Simulation summary

Task: estimate the HSE06 result for Ga adsorbed on free-standing single-layer 2H-WSe2 (remark: not checked against measurements).
Answer: binding energy of the free neutral atom to the sheet (positive if bound) 0.60 eV

Task: estimate the rev-vdW-DF2 result for I adsorbed on free-standing single-layer 2H-MoTe2 (remark: not checked against measurements).
Answer: binding energy of the free neutral atom to the sheet (positive if bound) 0.97 eV